Simulation summary

* F-modified Si(100) (13.5 F nm⁻² added to the bare p(2×2) buckled-dimer reconstruction), one impact of a neutral 75 eV Ar atom, incident along the surface normal, impact point 0.1 Å from the centre of the widest gap among the topmost atoms, path 1.44 Å from F at 0.5 Å below the top and 0.89 Å from Si at 3.5 Å below the top, substrate at 0 K, snapshot at maximum force on the projectile: RPBE on r2SCAN geometries (remark: not checked against measurements; one trajectory, not a mean) E_pot − E_pot(slab at rest, projectile at ∞) 33.73 eV